DFT results

When gaseous MoHF2⁺ (cation of: difluorohydridomolybdenum) is calculated with ωB97M-V//ωB97X-D3(BJ), the ground-state spin multiplicity is 3. We ran r2SCAN on a Hf atom (bonded to 6 O at 2.05 to 2.44 Å and 2 Pt at 2.99 to 3.43 Å; 3.0 Å into the amorphous HfO2 from the electrode's outer plane) in a stack of amorphous HfO2 between Pt(111) electrodes (remark: one small model of the interface; the stack has a lower, rebuilt form) and found that its Bader charge of Hf (ground state) is 2.62 e and its gain of electrons on the atom with a core hole (in the bands within about 1 eV of the Fermi level) is 0.12. When amorphous 4:1:1 indium-gallium-zinc oxide (defect-free, quenched sample 1) is calculated with r²SCAN ΔSCF (remark: such values missed their lab check; a learned potential made the glass), the change in the mean binding-energy difference O 1s less In 3d (relative to crystalline In2O3) is 0.00 eV, the change in the mean binding-energy difference O 1s less Ga 2p (relative to crystalline β-Ga2O3) is -0.41 eV and the change in the mean binding-energy difference O 1s less Zn 2p (relative to crystalline ZnO) is -0.52 eV. We ran r²SCAN+rVV10 on the band of the symmetric C-H stretch of CH3 bonded to N (2 modes per cell) at the reacting site after the step O-H* + O-Hf(C5H5)(NMe2)2* → (O)2Hf(C5H5)(NMe2)* + HNMe2 (earlier: HfCp(NMe2)3 binds at O-H and loses NMe2 as HNMe2) on amorphous SiO₂ with a surface OH density of 4.1 nm⁻² (1.5 nm² cell) (remark: such values missed their lab check in r2SCAN+rVV10; one small patch, and a learned potential made the glass; the product may have lower forms) and found that its harmonic wavenumber (intensity-weighted mean) is 2953 cm-1, its anharmonic wavenumber (Morse estimate) is 2820 cm-1 and its harmonic wavenumber with D in place of H is 2122 cm-1. We ran r2SCAN on the point defect Gaᵢ in monoclinic InGaZnO₄ (P2/m, monoclinic) (with its cations ordered, net spin 1 μB at charge +2 and 0 μB at charge +1, in a metastable form at charge +1) (remark: one charge is never the lowest (negative U); the same atoms are lower as another defect; such energies were too low in their lab check) and found that its vertical photoionization energy (electron release from charge +1) is 0.68 eV and its vertical emission energy if radiative (hole capture at charge +1) is 1.11 eV. We ran r²SCAN+rVV10 on SF6 adsorbed on hydroxylated anatase TiO2(001), with 4.7 terminal OH per nm² (coverage 0.78 per nm², intact) (remark: not checked against measurements; the real surface's reconstruction is left out) and found that its adsorption energy (negative if bound) is -0.32 eV. When P42/nmc tetragonal ZrO₂, Tm on 12.5% of cation sites, compensating O vacancies on 3.12% of O sites (stress-free, one quasi-random Zr28Tm4O62 cell) is calculated with HSE06 (remark: not checked against measurements), the shortest edge of the pseudocubic cell is 5.112 Å, the middle edge of the pseudocubic cell is 5.118 Å and the longest edge of the pseudocubic cell is 5.155 Å. We ran LC-ωPBE-D3(BJ)/SMD//B3LYP-D4 on the aqueous cleavage of the Si-Si bond of SiH2(OH)-SiH(SiH3)2 (a cluster model of silicon) by OH⁻ (3 further explicit waters, etchant at 1 mol/L, direct path with no adduct) (remark: this method missed its lab check; the change with temperature is unreliable) and found that its log10 of the Eyring rate per bond in s⁻¹ (80 °C, 1 mol/L of etchant) is 1.5.